Simulation summary

Calculations on a (110) slab of Re2W2Ca4Sr7O24 (space group I4_1/a) with r²SCAN (remark: may be polar) yield a surface energy of 1.04 J m-2.
Calculations on a (0001) slab of carborundum (SiC) (space group P-3m1) with r²SCAN yield a surface energy of 3.37 J m-2. In the lab, SiC (phase not stated) shows a mean surface energy of 2.8 J/m² (ceramic).
With r²SCAN, we obtain for a (110) slab of Nb2Ti2Ba3KO12 (space group P-4m2) a surface energy of 1.09 J m-2.
With r²SCAN, we obtain for a (310) slab of aluminum orthoarsenate (AlAsO4) (space group I4_1md) a surface energy of 1.33 J m-2.
With r²SCAN+rVV10, we obtain for a (0001) slab of PbLiAt3 (space group P3m1) a surface energy of 0.12 J m-2.
Calculations on a (111) slab of Be2FeSi (space group F-43m) with r²SCAN (remark: perhaps lowered by a distortion) yield a surface energy of 1.35 J m-2.
With r²SCAN, we obtain for a (001) slab of Hg7Ca5O12 (space group C2/c) a surface energy of 0.48 J m-2.
With GGA-PBEsol, we obtain for a (110) slab of AlPd4Li3 (space group Im-3m) a surface energy of 1.41 J m-2.